Relaxed structures from a DFT study of these cases:
- a Ge dangling bond (backed by two Si and one Ge) with added F near the interface of SiO2 on relaxed Si0.5Ge0.5(001)
- a Ge dangling bond (backed by two Si and one Ge) near the interface of SiO2 on relaxed Si0.5Ge0.5(001)

They can include metastable forms and reference structures, such as a clean host or a free molecule. Learned potentials proposed many of the starting structures, and made any amorphous part.

A periodic cell (FGe47H3O72Si89, charge -2), relaxed in r2SCAN:
212
Lattice="11.1006 0 0 0 11.1006 0 0.0499 0.6202 30.3851" pbc="T T T"
O 10.58 5.418 0.15
O 10.983 0.417 0.292
O 5.355 9.209 0.422
O 3.527 11.003 0.419
Ge 6.645 1.181 0.516
Ge 1.733 7.353 0.522
Si 4.719 4.802 0.71
Si 6.622 6.335 0.745
Si 0.968 1.532 0.823
Si 9.948 10.332 0.775
Si 9.537 4.437 0.918
Si 5.855 8.328 1.722
Si 2.722 0.364 1.814
Ge 5.648 2.955 1.923
Si 2.881 5.755 1.895
Ge 0.117 8.614 1.911
Si 8.248 0.187 2.036
Ge 10.957 3.038 2.161
Si 8.221 5.686 2.306
Ge 4.256 7.201 3.244
Ge 4.141 1.616 3.29
Si 1.462 4.407 3.309
Ge 9.752 7.213 3.344
Si 6.994 9.767 3.293
Si 1.546 9.936 3.293
Ge 9.592 1.57 3.493
Si 6.965 4.2 3.544
Ge 5.551 0.108 4.643
Ge 0.054 0.144 4.713
Si 2.798 3.022 4.703
Ge 5.538 5.702 4.745
Ge 0.053 5.753 4.717
Si 2.87 8.561 4.69
Si 8.385 8.553 4.762
Si 8.332 2.947 4.936
Ge 1.448 1.602 6.096
Si 4.125 4.361 6.138
Ge 7.013 7.109 6.11
Ge 1.478 7.162 6.094
Si 4.176 9.906 6.11
Si 9.738 9.908 6.138
Ge 6.936 1.49 6.165
Si 9.751 4.38 6.153
Si 2.809 0.171 7.481
Ge 0.052 3.006 7.522
Ge 5.549 2.98 7.512
Si 2.783 5.727 7.512
Si 8.366 5.718 7.519
Ge 0.051 8.551 7.514
Ge 5.598 8.552 7.495
Si 8.361 11.239 7.53
Ge 4.147 1.565 8.91
Ge 9.724 1.574 8.894
Si 7 4.34 8.884
Si 1.441 4.372 8.914
Ge 4.171 7.133 8.881
Ge 9.718 7.134 8.905
Si 1.457 9.928 8.89
Si 6.998 9.9 8.913
Si 2.798 2.994 10.274
Si 8.364 2.987 10.269
Ge 0.016 5.715 10.303
Ge 5.585 5.708 10.27
Si 8.347 8.546 10.283
Si 2.811 8.556 10.258
Ge 0.052 11.275 10.3
Ge 5.6 11.277 10.309
Si 4.162 4.341 11.644
Ge 1.452 1.623 11.708
Ge 7.029 1.614 11.714
Si 9.694 4.337 11.674
Ge 1.455 7.145 11.657
Ge 6.99 7.135 11.678
Si 4.16 9.908 11.657
Si 9.714 9.897 11.651
Si 2.765 5.654 13.011
Si 8.348 5.708 13.045
Ge 11.09 8.523 13.034
Si 2.849 11.293 13.045
Ge 5.575 3.043 13.078
Ge 0.049 3.074 13.104
Ge 5.537 8.533 13.063
Si 8.412 11.27 13.071
Si 1.398 9.944 14.33
Ge 4.094 7.048 14.4
Si 7.02 9.879 14.39
Ge 4.176 1.641 14.475
Ge 9.762 1.625 14.488
Si 1.479 4.386 14.532
Si 6.93 4.48 14.484
Ge 9.777 6.991 14.459
Si 2.683 8.491 15.649
Si 8.349 8.455 15.712
Si 8.303 3.058 15.764
Ge 5.717 11.299 15.781
Si 2.598 2.805 15.869
Ge 0.134 11.312 15.883
Ge 5.488 5.824 15.966
Ge 0.258 5.899 16.055
Si 10.076 9.47 16.88
Ge 3.927 10.084 16.856
Si 4.085 4.174 17.04
Si 7.109 1.627 17.141
Ge 9.84 4.241 17.201
Si 6.96 7.322 17.224
Si 0.971 8.3 17.289
Si 1.763 10.713 17.578
F 10.82 2.898 17.823
O 8.308 1.043 18.131
H 4.271 9.333 18.137
O 3.247 5.005 18.248
O 7.667 6.191 18.156
Si 5.368 2.633 18.289
O 6.497 8.471 18.327
O 9.667 9.9 18.445
O 4.313 1.465 18.805
O 1.041 7.71 18.855
Si 8.795 5.425 19.02
O 1.885 11.447 19.063
Si 8.859 11.07 19.192
O 0.854 5.119 19.387
O 2.18 2.89 19.509
Si 2.326 4.477 19.46
Si 2.913 1.468 19.606
O 9.822 6.545 19.633
O 5.918 3.29 19.683
Si 0.331 6.6 19.772
Si 6.574 9.133 19.79
O 7.548 10.413 19.898
O 9.826 0.668 20.316
O 8.023 4.757 20.305
O 5.096 9.614 20.302
Si 6.541 4.291 20.752
O 2.969 4.93 20.883
O 5.528 5.544 20.923
O 7.095 8.037 20.887
O 3.735 7.462 21.009
O 3.232 1.18 21.178
O 0.729 6.861 21.325
Si 4.063 5.943 21.456
Si 4.247 8.916 21.493
Si 10.409 11.376 21.771
O 2.979 9.787 21.963
O 10.026 9.819 21.983
O 0.9 11.502 22.045
O 6.643 3.49 22.154
Si 2.499 11.317 22.234
Si 6.802 8.046 22.476
O 5.319 8.679 22.721
O 9.652 1.164 22.897
Si 0.378 6.65 22.867
O 6.914 6.545 23.049
O 4 5.86 23.078
O 10.21 7.56 23.244
O 10.93 5.177 23.275
O 7.9 8.93 23.26
Si 9.51 8.99 23.253
O 2.979 0.577 23.745
Si 6.354 3.095 23.678
O 1.694 6.968 23.77
O 5.006 2.238 23.871
Si 9.108 1.843 24.248
O 7.534 2.125 24.178
Si 3.07 6.312 24.319
O 9.882 3.213 24.517
Si 7.067 5.883 24.51
O 6.28 4.465 24.558
Si 10.05 4.799 24.579
O 9.953 9.649 24.63
Si 3.959 1.381 24.744
O 8.632 5.563 24.726
O 2.774 5.006 25.214
O 3.857 7.386 25.244
O 9.344 0.908 25.542
O 3.059 2.425 25.584
O 6.46 6.947 25.59
O 4.7 11.515 25.833
O 10.881 5.168 25.912
Si 10.095 10.629 25.858
O 0.582 10.853 26.07
Si 3.159 3.87 26.277
Si 5.097 7.544 26.276
O 5.164 9.099 26.743
O 4.605 4.111 26.957
Si 4.46 10.523 27.103
O 9.459 9.955 27.187
O 2.858 10.354 27.289
O 2.145 3.905 27.512
Si 10.625 5.112 27.495
Si 1.393 10.984 27.459
O 4.864 6.653 27.61
O 9.124 5.625 27.837
O 1.371 1.431 27.865
O 10.806 3.592 28.079
Si 5.144 5.127 28.089
O 6.715 4.761 28.217
O 0.6 6.127 28.169
Si 1.177 2.944 28.35
O 5.003 11.116 28.53
Si 10.14 9.634 28.613
O 0.593 10.128 28.577
Si 7.974 5.444 28.955
O 10.18 8.073 28.962
O 4.431 4.963 29.531
Si 0.224 7.028 29.47
O 7.431 6.835 29.628
H 7.408 2.316 29.657
O 9.318 10.406 29.765
O 1.566 2.989 29.908
O 8.573 4.478 30.129
Si 5.045 11.277 30.17
H 2.799 8.963 30.344

A periodic cell (FGe47H3O72Si89, charge -1, net moment 1 μB), relaxed in HSE06:
212
Lattice="11.1006 0 0 0 11.1006 0 0.0499 0.6202 30.3851" pbc="T T T"
O 10.444 5.543 0.154
O 10.946 0.369 0.339
O 5.365 9.184 0.43
Ge 6.641 1.16 0.533
Ge 1.69 7.325 0.51
O 3.536 10.963 0.455
Si 4.702 4.799 0.725
Si 0.956 1.481 0.792
Si 6.619 6.307 0.768
Si 9.928 10.278 0.818
Si 9.521 4.454 0.926
Si 5.849 8.307 1.731
Si 2.705 0.335 1.821
Ge 5.627 2.934 1.923
Si 2.856 5.745 1.901
Ge 0.105 8.573 1.941
Si 8.231 0.162 2.055
Ge 10.979 3.04 2.118
Si 8.196 5.652 2.342
Ge 4.233 7.192 3.245
Ge 4.119 1.599 3.296
Si 1.458 4.387 3.32
Si 6.978 9.745 3.311
Si 1.531 9.912 3.304
Ge 9.729 7.186 3.365
Ge 9.593 1.575 3.465
Si 6.932 4.168 3.558
Ge 5.527 11.186 4.645
Ge 0.034 0.129 4.702
Si 2.783 3 4.718
Ge 0.032 5.723 4.726
Ge 5.509 5.682 4.744
Si 2.854 8.546 4.702
Si 8.366 8.531 4.777
Si 8.321 2.923 4.931
Ge 1.425 1.571 6.099
Si 4.109 4.341 6.148
Ge 1.46 7.136 6.099
Ge 6.989 7.082 6.113
Si 4.155 9.89 6.12
Si 9.724 9.892 6.139
Ge 6.925 1.462 6.16
Si 9.727 4.355 6.158
Ge 0.029 2.978 7.516
Ge 5.54 2.956 7.511
Si 2.762 5.701 7.517
Si 8.341 5.69 7.523
Ge 0.034 8.528 7.519
Ge 5.575 8.528 7.491
Si 2.784 11.247 7.491
Si 8.343 11.212 7.53
Ge 4.124 1.551 8.909
Ge 9.701 1.553 8.893
Si 1.42 4.337 8.907
Si 6.981 4.315 8.896
Ge 4.147 7.112 8.879
Ge 9.694 7.107 8.905
Si 1.442 9.896 8.907
Si 6.978 9.871 8.903
Si 2.778 2.983 10.282
Si 8.347 2.959 10.278
Ge 5.552 5.687 10.267
Ge 11.094 5.668 10.291
Si 2.798 8.519 10.281
Si 8.314 8.517 10.278
Ge 5.573 11.246 10.287
Ge 0.027 11.255 10.299
Si 9.667 9.886 11.629
Ge 1.445 1.592 11.706
Ge 6.983 1.583 11.689
Si 4.127 4.344 11.659
Si 9.691 4.299 11.687
Ge 1.427 7.082 11.657
Ge 6.953 7.106 11.676
Si 4.168 9.874 11.663
Si 8.309 5.665 13.026
Ge 11.058 8.496 12.97
Si 8.345 11.24 13.047
Si 2.848 11.259 13.031
Ge 0.022 2.997 13.124
Ge 5.562 3.043 13.051
Si 2.762 5.657 13.074
Ge 5.532 8.503 13.095
Si 1.408 9.858 14.253
Ge 4.255 1.558 14.44
Ge 9.704 7.014 14.393
Si 7.015 9.85 14.426
Ge 9.696 1.542 14.466
Si 6.923 4.435 14.488
Ge 4.059 7.092 14.485
Si 1.461 4.323 14.559
Si 2.639 8.558 15.747
Ge 0.093 11.167 15.723
Si 8.305 3.018 15.765
Si 8.373 8.45 15.768
Ge 5.66 11.192 15.846
Si 2.81 2.84 15.871
Ge 0.049 5.753 15.94
Ge 5.517 5.825 15.957
Si 10.183 9.396 16.935
Ge 3.555 10.431 16.886
Si 7.124 1.551 17.116
Si 0.836 7.755 17.07
Si 1.629 1.166 17.176
Si 4.203 4.232 17.204
Ge 9.72 4.248 17.248
Si 6.916 7.346 17.274
F 0.454 2.236 17.684
O 8.34 0.934 18.067
O 3.271 5.051 18.33
O 7.542 6.301 18.345
O 6.337 8.533 18.272
H 3.906 9.855 18.262
Si 5.507 2.634 18.371
O 9.794 9.867 18.474
O 1.067 7.597 18.717
O 1.937 0.649 18.769
O 4.423 1.512 18.867
Si 8.753 5.503 19.045
Si 8.904 11.015 19.178
O 0.873 5.114 19.491
Si 2.997 1.505 19.616
Si 2.377 4.551 19.584
O 9.846 6.584 19.581
O 2.363 2.974 19.673
O 6.192 3.178 19.738
Si 0.345 6.618 19.779
Si 6.518 9.134 19.761
O 7.591 10.333 19.846
O 9.831 0.668 20.297
O 5.087 9.667 20.331
O 8.116 4.798 20.374
Si 6.669 4.236 20.829
O 7.011 7.993 20.825
O 5.545 5.392 20.926
O 2.953 5.055 21.001
O 3.274 1.041 21.131
O 3.893 7.453 21.082
O 0.689 7.045 21.299
Si 4.167 5.933 21.544
Si 4.303 8.94 21.551
Si 10.438 11.419 21.759
O 2.996 9.738 22.043
O 10.027 9.883 22.004
O 0.939 11.496 22.013
O 6.799 3.46 22.233
Si 2.525 11.279 22.251
Si 6.816 8.004 22.43
O 5.402 8.749 22.752
O 9.737 1.251 22.873
Si 0.504 6.823 22.877
O 6.845 6.505 23.016
O 4.151 5.823 23.16
O 7.99 8.779 23.172
O 10.999 5.377 23.265
Si 9.548 9.081 23.3
O 10.515 7.832 23.473
O 3.031 0.623 23.724
O 1.894 7.037 23.666
Si 6.483 3.057 23.753
O 5.102 2.246 23.905
Si 9.215 1.94 24.227
O 7.61 2.022 24.255
O 9.791 3.418 24.285
Si 3.171 6.33 24.341
Si 10.075 4.96 24.522
Si 7.115 5.922 24.499
O 6.475 4.435 24.623
O 9.635 9.913 24.645
Si 4.008 1.411 24.743
O 8.71 5.805 24.668
O 2.757 5.06 25.232
O 3.917 7.402 25.288
O 3.106 2.484 25.533
O 9.694 1.185 25.573
O 6.497 6.97 25.58
O 10.866 5.155 25.911
Si 10.123 10.766 25.874
O 4.693 11.538 25.857
O 0.631 10.649 26.024
Si 3.156 3.904 26.271
Si 5.164 7.574 26.302
O 5.23 9.13 26.752
O 4.587 4.178 26.962
Si 4.487 10.529 27.118
O 9.452 10.181 27.226
O 2.892 10.309 27.306
Si 1.418 10.917 27.412
O 2.128 3.871 27.49
Si 10.598 5.057 27.489
O 4.951 6.694 27.643
O 1.346 1.393 27.691
O 9.099 5.564 27.842
O 10.786 3.527 28.031
Si 5.147 5.155 28.113
O 0.567 6.043 28.212
Si 1.155 2.872 28.272
O 6.694 4.72 28.273
Si 10.149 9.682 28.593
O 0.605 10.164 28.591
O 5.007 11.121 28.551
O 10.207 8.093 28.781
Si 7.967 5.403 28.98
Si 0.168 7.037 29.427
O 4.404 5.006 29.541
H 7.409 2.295 29.676
O 7.436 6.795 29.661
O 1.547 2.848 29.83
O 9.324 10.325 29.816
O 8.577 4.444 30.152
Si 5.047 11.254 30.19
H 2.769 8.939 30.36

A periodic cell (FGe47H3O72Si89, charge -2), relaxed in HSE06:
212
Lattice="11.1006 0 0 0 11.1006 0 0.0499 0.6202 30.3851" pbc="T T T"
O 10.456 5.534 0.163
O 10.943 0.379 0.332
O 5.358 9.189 0.432
Ge 6.636 1.165 0.535
Ge 1.694 7.332 0.524
O 3.53 10.971 0.45
Si 4.701 4.806 0.724
Si 0.951 1.492 0.789
Si 6.615 6.316 0.77
Si 9.926 10.288 0.815
Si 9.516 4.455 0.93
Si 5.843 8.313 1.735
Si 2.699 0.344 1.819
Ge 5.62 2.94 1.925
Si 2.856 5.747 1.908
Ge 0.098 8.581 1.942
Si 8.227 0.167 2.056
Ge 10.971 3.041 2.123
Si 8.191 5.658 2.343
Ge 4.11 1.605 3.297
Si 1.45 4.391 3.323
Ge 4.229 7.197 3.25
Si 6.971 9.751 3.313
Si 1.526 9.92 3.303
Ge 9.723 7.192 3.367
Ge 9.587 1.576 3.471
Si 6.925 4.174 3.558
Ge 5.519 11.192 4.648
Ge 0.027 0.131 4.706
Si 2.773 3.002 4.722
Ge 0.024 5.729 4.729
Ge 5.504 5.686 4.749
Si 2.845 8.551 4.703
Si 8.357 8.536 4.781
Si 8.312 2.927 4.933
Ge 1.415 1.573 6.105
Ge 1.451 7.142 6.101
Ge 6.981 7.087 6.12
Si 4.145 9.894 6.121
Si 9.716 9.895 6.142
Ge 6.915 1.468 6.163
Si 4.1 4.345 6.15
Si 9.715 4.361 6.16
Ge 0.013 2.981 7.516
Ge 5.529 2.96 7.517
Si 2.751 5.705 7.518
Si 8.33 5.694 7.531
Ge 0.023 8.53 7.524
Ge 5.563 8.531 7.495
Si 2.775 11.249 7.497
Si 8.334 11.218 7.531
Ge 4.114 1.553 8.915
Ge 9.683 1.562 8.898
Si 1.408 4.338 8.903
Si 6.966 4.321 8.905
Ge 4.134 7.114 8.884
Ge 9.684 7.11 8.913
Si 1.43 9.897 8.913
Si 6.969 9.876 8.902
Si 2.763 2.986 10.281
Si 8.327 2.964 10.291
Ge 5.535 5.689 10.278
Ge 11.081 5.66 10.293
Si 2.783 8.515 10.289
Si 8.301 8.524 10.28
Ge 5.568 11.25 10.291
Ge 11.114 11.264 10.298
Si 9.653 9.9 11.627
Ge 1.429 1.599 11.708
Ge 6.963 1.587 11.711
Si 4.105 4.341 11.667
Si 9.676 4.301 11.698
Ge 1.416 7.066 11.661
Ge 6.945 7.109 11.679
Si 4.16 9.875 11.66
Ge 11.032 8.484 12.945
Si 8.292 5.672 13.035
Si 2.837 11.261 13.023
Ge 5.536 3.049 13.072
Ge 11.108 2.997 13.137
Si 2.734 5.633 13.096
Ge 5.521 8.507 13.096
Si 8.347 11.257 13.063
Si 1.396 9.839 14.209
Ge 9.696 7.022 14.396
Si 7.002 9.865 14.423
Ge 4.199 1.574 14.463
Ge 9.678 1.572 14.503
Si 6.927 4.418 14.5
Ge 4.052 7.079 14.476
Si 1.405 4.331 14.606
Si 2.613 8.54 15.716
Ge 0.107 11.151 15.685
Si 8.38 3.126 15.828
Si 8.358 8.461 15.755
Ge 5.662 11.234 15.836
Si 2.715 2.799 15.934
Ge 5.511 5.811 15.947
Ge 11.032 5.713 15.987
Si 10.189 9.39 16.909
Ge 3.597 10.364 16.868
Si 0.815 7.718 17.04
Si 7.157 1.6 17.08
Si 4.18 4.211 17.177
Si 1.678 0.977 17.257
Si 6.922 7.333 17.26
Ge 9.964 4.009 17.444
F 0.376 1.758 17.899
O 8.329 0.935 18.056
O 6.329 8.531 18.246
H 3.959 9.755 18.22
Si 5.541 2.666 18.342
O 3.296 5.053 18.33
O 7.564 6.32 18.338
O 9.816 9.885 18.449
O 1.09 7.577 18.69
O 2.122 0.51 18.856
O 4.532 1.515 18.924
Si 8.796 5.479 18.978
Si 8.914 11.021 19.152
O 0.912 5.101 19.519
Si 3.097 1.495 19.646
O 2.39 2.939 19.603
Si 2.407 4.523 19.572
O 9.87 6.588 19.562
O 6.2 3.3 19.681
Si 6.522 9.136 19.729
Si 0.362 6.606 19.755
O 7.607 10.321 19.825
O 9.822 0.66 20.302
O 5.088 9.671 20.303
O 8.145 4.86 20.377
Si 6.696 4.312 20.799
O 7.002 8.001 20.806
O 3.009 4.995 20.996
O 5.578 5.473 20.954
O 3.843 7.467 21.06
O 3.346 1.126 21.2
O 0.719 7.021 21.287
Si 4.165 5.954 21.528
Si 4.287 8.951 21.514
Si 10.467 11.434 21.745
O 0.967 0.465 21.991
O 2.996 9.777 22.006
O 10.123 9.886 22.02
O 6.783 3.487 22.192
Si 2.547 11.32 22.247
Si 6.814 8.045 22.405
O 5.378 8.751 22.724
O 9.744 1.24 22.874
Si 0.478 6.79 22.85
O 6.892 6.563 23.029
O 4.127 5.876 23.15
O 7.969 8.891 23.109
O 11.007 5.332 23.26
Si 9.547 9.07 23.264
O 10.41 7.742 23.392
Si 6.469 3.084 23.707
O 1.838 7.05 23.692
O 3.028 0.611 23.751
O 5.106 2.243 23.885
Si 9.214 1.93 24.222
O 7.616 2.078 24.221
Si 3.144 6.36 24.333
O 9.863 3.373 24.36
Si 10.089 4.936 24.528
Si 7.111 5.929 24.491
O 6.425 4.461 24.583
Si 4.016 1.42 24.737
O 8.698 5.739 24.679
O 9.687 9.812 24.659
O 2.76 5.078 25.229
O 3.899 7.425 25.288
O 3.12 2.501 25.526
O 9.62 1.117 25.559
O 6.491 6.972 25.583
O 10.877 5.198 25.912
Si 10.113 10.723 25.866
O 4.705 11.559 25.864
O 0.623 10.669 26.026
Si 3.163 3.922 26.261
Si 5.155 7.584 26.293
O 5.228 9.142 26.745
O 4.591 4.194 26.959
Si 4.487 10.542 27.114
O 9.45 10.143 27.224
O 2.89 10.328 27.298
Si 1.413 10.932 27.409
O 2.136 3.88 27.484
Si 10.605 5.08 27.486
O 4.941 6.711 27.64
O 1.344 1.406 27.694
O 9.106 5.584 27.847
O 10.79 3.544 28.017
Si 5.148 5.173 28.109
O 0.577 6.054 28.221
Si 1.157 2.888 28.267
O 6.697 4.743 28.265
Si 10.152 9.679 28.598
O 0.605 10.17 28.587
O 5.005 11.124 28.552
O 10.212 8.094 28.809
Si 7.969 5.42 28.979
Si 0.178 7.038 29.444
O 4.408 5.017 29.538
H 7.401 2.3 29.675
O 7.437 6.809 29.663
O 1.539 2.867 29.828
O 9.323 10.337 29.81
O 8.574 4.455 30.148
Si 5.043 11.259 30.191
H 2.769 8.945 30.365
